Computed values

Crystal, Space group, System, Theory, Remark, Result
H-terminated Si(110) (one H per surface Si atom), -, "etch step F2(g) → F (on the site's neighbour Si) + F (on the site's own Si), with the surface's Si-Si parted (the first reaction of F2 near the Si-Si back bond of (*Si)(*SiH)SiF2; once the site has reacted with 1 HF), 1.25 nm² cell", r2SCAN+rVV10, -, "zero-point energy term in the adsorption energy of the pre-reaction complex 0 eV; ΔZPE of reaction, from isolated reactants to product 0.11 eV"
Te on Si's site near the interface of pseudomorphic Si0.75Ge0.25 on Si(001), -, "2.0 Å into the Si from interface 1, at a site bonded to 4 Si", HSE, one site in one model; this method missed its lab check, "E_T,vert(0→+1) − E_V(Si0.75Ge0.25) 0.73 eV; reorganization energy in the final charge state, q = 0 → +1 0.01 eV; ΔQ (+1/0) 0.3 amu^½ Å"
monoclinic zirconium oxide, -, "In at the Zr position, charge -1", r2SCAN + T-matrix, not checked against measurements; the defect's scattering is probably a little low; a charged defect's resonance can depend on the cell's size; the host's anharmonic force constants fit less well than usual, "lowest resonance frequency of phonon scattering from scattering phase shifts, sharp and broad resonances alike 8.6 THz"
wurtzite zinc(II) oxide, "P6_3mc, No. 186", "Ag at the Zn position next to Li at the Zn position, in its lowest form at each charge", HSE, not checked against measurements, "acceptor ionization energy (0/−1) 0.70 eV; pressure dependence of the (0/-1) level above E_V, d(E_T − E_V)/dP -8 meV/GPa; pressure dependence of the (0/-1) level depth below E_C, d(E_C − E_T)/dP 24 meV/GPa"
HfO2/SiO2/Si(110), -, Hf atom (bonded to 6 O at 2.03 to 2.27 Å; 2.2 Å from the defect's centre; 3.2 Å into the amorphous HfO2 from the SiO2/HfO2 interface nearest the channel's upper face) at an O vacancy (charge +2; 2.9 Å into the amorphous HfO2 from the SiO2/HfO2 interface nearest the channel's upper face) in a stack, PBEsol ΔSCF on HSE06 geometries, "atoms' shifts narrowly missed their lab check; one small model of the interface; atoms move off their sites; the defect has rebonded away from its first site; without the defect, a final state kept from drawing electrons into an empty level; a final state kept from drawing electrons into an empty level; the frozen core made Hf's shifts 21% too large in test molecules", ΔE_B(Hf 4f) relative to the same atom in the defect-free system 0.55 eV; initial-state contribution to the Hf 4f core-level shift relative to the same atom without the defect 0.62 eV; core-hole screening contribution to the Hf 4f shift with respect to the same atom in the absence of the defect -0.07 eV
Ga replacing Hf near the interface of an amorphous HfO2 layer on amorphous InGa3Zn2O8, -, "1.7 Å into the amorphous HfO2 from interface 1, at a site bonded to 5 O", HSE, one site in one model, "net spin magnetic moment in charge state 0 1 μB; nearest-neighbor distance of the Ga atom, to O, charge state 0 1.843 Å; partial charge of the gallium atom from intrinsic atomic orbitals, charge state 0 1.07 e; max. Hirshfeld spin per atom (O, q = 0) 0.77 μB"
ZB indium(III) phosphide, -, "antisite P on the In sublattice next to antisite P on the In sublattice, charge +2, Cs symmetry, local vibrational mode: the highest of 12 found about its light atoms, shared by the defect's P and P", r²SCAN, "the defect has a further local mode, which wasn't calculated; further local modes may be missing; may depend on the cell's size and k-points", harmonic frequency ω 391 1/cm
"amorphous mixed oxide of indium, gallium and zinc in the atomic proportions 1:2:1", -, "Zn atom (bonded to 3 O; to 4 O without the defect; 2.33 Å from the defect) at an O vacancy (charge +2; the missing O was bonded to 2 Ga and 1 Zn; nearest metals Ga at 1.9 Å, Zn at 2.3 Å, Ga at 2.6 Å, Zn at 3.2 Å and Zn at 3.2 Å)", LAK on r2SCAN geometries, such values missed their lab check; a learned potential made the glass, zinc-67 quadrupolar coupling C_Q 52.6 MHz
"bare α-quartz SiO2(0001), closed by siloxane bridges", -, "surface O atom (bonded to Si, and to Si of the adsorbate; 0.7 Å above the adsorbate-free surface's top heavy atom) beside the adsorbed product of the step SiMe3(NMe2) → SiMe3* + NMe2*, coverage 0.70 per nm²", r2SCAN+rVV10, the product may have lower forms, bond length d(O-Si) 1.59 Å; surface–adsorbate O–Si bond length 1.67 Å
germanium-I, -, "substitutional C impurity next to a substitutional Sn impurity, at the measured lattice, charge 0, C3v symmetry, local vibrational mode: the 2nd highest of 2", HSE, -, harmonic wavenumber for a supercell of 64 lattice sites with single-k-point sampling 510 1/cm
rutile germanium oxide, -, "Ru at the Ge position, charge +1, spin 3/2, about D2h symmetry, nucleus: Ge with 6 O at 1.87 to 1.95 Å, 3.48 Å from the atom with the most spin, mean of 4 alike", HSE, the isotropic part lacks core polarization, isotropic ⁷³Ge hyperfine constant -0.49 MHz; ⁷³Ge axial hyperfine parameter b (defined by A∥ = a + 2b) -0.12 MHz
"aqueous conversion of [Hf(C6H4O2)2(H2O)3] (distorted pentagonal bipyramidal, singlet, ligand bound by 4 phenolic O) to [Hf(C6H4O2)(C6H5O2)(OH)(H2O)3] (pentagonal bipyramidal, singlet, ligand bound by 3 phenolic O, protonated at phenolic O)", -, "balanced by liquid water; ligand, in any protonation state: catecholate", r2SCAN-D4/SMD//B3LYP-D4 with no outer waters, not checked against measurements, standard free energy change ΔG° at 25 °C 11.5 kJ mol⁻¹